bare (001) surface of C54-TiSi2, C atom (bonded to H and 2 C, and to Ti of the surface; one of 4 alike) of intact adsorbed CoCp2, coverage 0.64 per nm² by r2SCAN ΔSCF on r2SCAN+rVV10 geometries (remark: its lab check passed, but had no case like this; the thin slab distorts; the surface is metastable, as it has a lower form; partly dissociated, with a bond stretched by over 18%) → core-level C 1s binding energy (from the Fermi level, calibrated to one measured line) 284.37 eV
Si(100)-(2×1), with one H on each dimer atom, C atom (in CHF2; bonded to H and 2 F, and to Si of the surface) of reacted CF2 (turned into CHF2 (with H from the slab, on Si)), coverage 0.85 per nm² by HSE06 ΔSCF on r2SCAN+rVV10 geometries (remark: other products may be lower) → core-level C 1s binding energy (from the vacuum level of the adsorbate-free surface, calibrated to one measured line) 293.16 eV
amorphous SiO2 with 4.1 OH groups/nm², C atom (in a molecule with no bond to the surface; bonded to 3 H and N; one of 8 alike) of intact adsorbed Sn(NMe2)4, coverage 0.69 per nm² by r2SCAN ΔSCF on r2SCAN+rVV10 geometries (remark: its lab check passed, but had no case like this; one small patch, and a learned potential made the glass; the surface is metastable, as it has a lower form; at best metastable, as a reacted form is lower) → core-level C 1s binding energy (from the vacuum level of the adsorbate-free surface, calibrated to one measured line) 291.55 eV
clean NiAl(110), C atom (bonded to 3 H and N; one of 4 alike) of intact adsorbed SiMe2(NMe2)2, coverage 1.08 per nm² by r2SCAN ΔSCF on r2SCAN+rVV10 geometries (remark: its lab check passed, but had no case like this; the hole is probably overscreened in this small cell) → core-level C 1s binding energy (from the Fermi level, calibrated to one measured line) 286.14 eV
uncovered (111) face of iridium, C atom (bonded to H and 2 C, and to 2 Ir of the surface; C-C 1.47 to 1.51 Å, C-surface Ir 2.21 to 2.54 Å) of intact adsorbed CoCp2, coverage 0.98 per nm² by r2SCAN ΔSCF on r2SCAN+rVV10 geometries (remark: its lab check passed, but had no case like this; partly dissociated, with a bond stretched by over 18%) → core-level C 1s binding energy (from the Fermi level, calibrated to one measured line) 284.24 eV
β-Si3N4(0001) slab terminated by 6.0 NH2 and 6.0 NH per square nanometer of surface, C atom (in C5H13O2Si; bonded to 2 H, C and Si) of the adsorbed product of the step N-H* + Si(nPr)(OMe)3 → N-Si(nPr)(OMe)2* + MeOH, coverage 0.67 per nm² by r2SCAN ΔSCF on r2SCAN+rVV10 geometries (remark: its lab check passed, but had no case like this; the product may have lower forms) → core-level C 1s binding energy (from the vacuum level of the adsorbate-free surface, calibrated to one measured line) 288.49 eV
clean GaAs(110), C atom (bonded to 2 O and C) of intact adsorbed acetic acid, coverage 0.74 per nm² by PBEsol ΔSCF on r2SCAN+rVV10 geometries (remark: its lab check passed, but had no case like this; less sure, as electrons probably drifted into a level that the hole pulls down) → core-level C 1s binding energy (from the vacuum level of the adsorbate-free surface, calibrated to one measured line) 293.36 eV
uncovered (0001) face of ruthenium, C atom (in CO; bonded to O, and to 3 Ru of the surface) of reacted RuCpEt(CO)2 (split into C8H10ORu (on Ru) and CO (on Ru)), coverage 0.99 per nm² by PBEsol ΔSCF on r2SCAN+rVV10 geometries (remark: its lab check passed, but had no case like this; other products may be lower) → core-level C 1s binding energy (from the Fermi level, calibrated to one measured line) 285.11 eV
clean InP(110), C atom (in C2H6Ga; bonded to 3 H and Ga; one of 2 alike) of reacted GaMe3 (split into C2H6Ga (on P) and CH3 (on In)), coverage 0.68 per nm² by HSE06 ΔSCF on r2SCAN+rVV10 geometries (remark: its lab check passed, but had no case like this; other products may be lower) → core-level C 1s binding energy (from the vacuum level of the adsorbate-free surface, calibrated to one measured line) 288.86 eV
clean RuAl(110), C atom (in C14H17Ru; bonded to H and 2 C, and to 2 Ru of the surface) of reacted Ru(EtCp)2 (split into C14H17Ru (on Al and Ru) and H (on Ru)), coverage 1.00 per nm² by RPBE ΔSCF on r2SCAN+rVV10 geometries (remark: its lab check passed, but had no case like this; other products may be lower) → core-level C 1s binding energy (from the Fermi level, calibrated to one measured line) 284.67 eV
p(2×1)-O/Mo(110) (0.5 ML, threefold hollow), C atom (in C6H18N3Ti; bonded to 3 H and N; one of 6 alike) of the adsorbed product of the step Ti(NMe2)4 → Ti(NMe2)3* + NMe2*, coverage 0.89 per nm² by RPBE ΔSCF on r2SCAN+rVV10 geometries (remark: its lab check passed, but had no case like this; the product may have lower forms) → core-level C 1s binding energy (from the Fermi level, calibrated to one measured line) 285.38 eV
bare W(110), C atom (bonded to 2 H and 2 C; one of 2 alike) of intact adsorbed BuOH, coverage 0.88 per nm² by PBEsol ΔSCF on r2SCAN+rVV10 geometries (remark: its lab check passed, but had no case like this) → core-level C 1s binding energy (from the Fermi level, calibrated to one measured line) 285.02 eV
bare NiSi(010), in the setting Pnma, whose b is the shortest axis, C atom (in C5H5Mg; bonded to H, 2 C and Mg; one of 5 alike) of reacted MgCp2 (split into C5H5Mg (on Ni) and C5H5 (on Ni and Si)), coverage 0.89 per nm² by RPBE ΔSCF on r2SCAN+rVV10 geometries (remark: its lab check passed, but had no case like this; the thin slab distorts; the surface is metastable, as it has a lower form; other products may be lower; a charge-transfer final state, so the main line may lie higher) → core-level C 1s binding energy (from the Fermi level, calibrated to one measured line) 284.45 eV
gaseous 1-dimethylamino-2-methyl-2-propanol (Hdmamp), C atom (bonded to O and 3 C), isolated molecule by r2SCAN ΔSCF on r2SCAN+rVV10 geometries → core-level C 1s binding energy (from the vacuum level, calibrated to one measured line) 291.79 eV, core-level C 1s binding-energy shift (relative to C bonded to 4 H in gaseous CH4) 0.95 eV, initial-state part of the C 1s shift (relative to C bonded to 4 H in gaseous CH4) 2.01 eV, final-state (screening) part of the C 1s shift (relative to C bonded to 4 H in gaseous CH4) -1.06 eV
uncovered (111) face of CoSi2 with a terminal silicon–cobalt–silicon trilayer, C atom (bonded to 3 H and O) of intact adsorbed MeOH, coverage 0.91 per nm² by r2SCAN ΔSCF on r2SCAN+rVV10 geometries (remark: its lab check passed, but had no case like this) → core-level C 1s binding energy (from the Fermi level, calibrated to one measured line) 286.76 eV
O-terminated TiN(111) (1 ML of O on the sites of the next N layer, with H on one third of the O atoms), C atom (in C7H18NSi, which has no bond to the surface; bonded to 3 H and Si; C-Si 1.87 Å) of reacted trimethyl(pyrrolidino)silane (turned into C7H18NSi (with H from the slab, with no bond to the surface)), coverage 1.08 per nm² by PBEsol ΔSCF on r2SCAN+rVV10 geometries (remark: its lab check passed, but had no case like this; an idealized termination; other products may be lower; a charge-transfer final state, so the main line may lie higher) → core-level C 1s binding energy (from the Fermi level, calibrated to one measured line) 286.15 eV
gaseous bis(pentamethylcyclopentadienyl)strontium (Sr(C5Me5)2), C atom (bonded to 3 C and Sr; one of 10 alike), isolated molecule by r2SCAN ΔSCF on r2SCAN+rVV10 geometries (remark: its lab check passed, but lacked some of these elements) → core-level C 1s binding energy (from the vacuum level, calibrated to one measured line) 288.78 eV, core-level C 1s binding-energy shift (relative to C bonded to 4 H in gaseous CH4) -2.06 eV, initial-state part of the C 1s shift (relative to C bonded to 4 H in gaseous CH4) -0.12 eV, final-state (screening) part of the C 1s shift (relative to C bonded to 4 H in gaseous CH4) -1.94 eV
amorphous Al2O3 with 7.2 OH groups/nm², C atom (bonded to H, C and N; 2.2 Å above the adsorbate-free surface's top heavy atom) of intact adsorbed imidazole, coverage 0.90 per nm² by HSE06 ΔSCF on r2SCAN+rVV10 geometries (remark: one small patch, and a learned potential made the glass; the surface is metastable, as it has a lower form) → core-level C 1s binding energy (from the vacuum level of the adsorbate-free surface, calibrated to one measured line) 291.97 eV
gaseous dimanganese decacarbonyl (Mn2(CO)10), C atom (bonded to O and Mn; one of 10 alike), isolated molecule by HSE06 ΔSCF on r2SCAN+rVV10 geometries (remark: its lab check passed, but lacked some of these elements) → core-level C 1s binding energy (from the vacuum level, calibrated to one measured line) 293.88 eV, core-level C 1s binding-energy shift (relative to C bonded to 4 H in gaseous CH4) 3.04 eV
uncovered (111) face of copper, C atom (bonded to 2 H and 2 C; one of 2 alike) of intact adsorbed BuSH, coverage 1.14 per nm² by r2SCAN ΔSCF on r2SCAN+rVV10 geometries (remark: its lab check passed, but had no case like this; the hole is probably overscreened in this small cell) → core-level C 1s binding energy (from the Fermi level, calibrated to one measured line) 284.98 eV
uncovered (111) face of rhodium, C atom (in C2H5Zn; bonded to 2 H, C and Zn) of reacted ZnEt2 (split into C2H5Zn (on Rh) and C2H5 (on Rh)), coverage 1.01 per nm² by PBEsol ΔSCF on r2SCAN+rVV10 geometries (remark: its lab check passed, but had no case like this; other products may be lower; a charge-transfer final state, so the main line may lie higher) → core-level C 1s binding energy (from the Fermi level, calibrated to one measured line) 283.12 eV
clean GaN(10-10), C atom (in C2H3O2; bonded to 2 O and C) of reacted acetic acid (split into C2H3O2 (on Ga) and H (on N)), coverage 1.01 per nm² by PBEsol ΔSCF on r2SCAN+rVV10 geometries (remark: its lab check passed, but had no case like this; other products may be lower; less sure, as electrons probably drifted into a level that the hole pulls down) → core-level C 1s binding energy (from the vacuum level of the adsorbate-free surface, calibrated to one measured line) 293.61 eV
gaseous tris(dimethylamino)(methyl)silane (SiMe(NMe2)3), C atom (bonded to 3 H and Si), isolated molecule by HSE06 ΔSCF on r2SCAN+rVV10 geometries → core-level C 1s binding energy (from the vacuum level, calibrated to one measured line) 289.52 eV, core-level C 1s binding-energy shift (relative to C bonded to 4 H in gaseous CH4) -1.32 eV
hydroxylated (111) surface of MgO with a bridging OH coverage of 13.1 nm⁻², C atom (in C2H5S, which has no bond to the surface; bonded to 2 H, C and S) of the adsorbed product of the step OH* + EtSH → SEt* + H2O, coverage 1.09 per nm² by HSE06 ΔSCF on r2SCAN+rVV10 geometries (remark: its lab check passed, but had no case like this; the product may have lower forms) → core-level C 1s binding energy (from the vacuum level of the adsorbate-free surface, calibrated to one measured line) 288.24 eV
clean m-ZrO2(-111), C atom (bonded to H, 2 C and Ru, and to Zr of the surface) of intact adsorbed Ru(EtCp)2, coverage 0.75 per nm² by PBEsol ΔSCF on r2SCAN+rVV10 geometries (remark: its lab check passed, but had no case like this) → core-level C 1s binding energy (from the vacuum level of the adsorbate-free surface, calibrated to one measured line) 289.91 eV
hydroxylated (-111) surface of monoclinic HfO2 with 2.3 terminal and 2.3 bridging OH groups per nm², C atom (bonded to H, C and N; 1.5 Å above the adsorbate-free surface's top heavy atom) of intact adsorbed imidazole, coverage 0.76 per nm² by PBEsol ΔSCF on r2SCAN+rVV10 geometries (remark: its lab check passed, but had no case like this) → core-level C 1s binding energy (from the vacuum level of the adsorbate-free surface, calibrated to one measured line) 291.24 eV
gaseous 1-dimethylamino-2-propanol (Hdmap), C atom (bonded to 3 H and N; one of 2 alike), isolated molecule by RPBE ΔSCF on r2SCAN+rVV10 geometries → core-level C 1s binding energy (from the vacuum level, calibrated to one measured line) 291.36 eV, core-level C 1s binding-energy shift (relative to C bonded to 4 H in gaseous CH4) 0.52 eV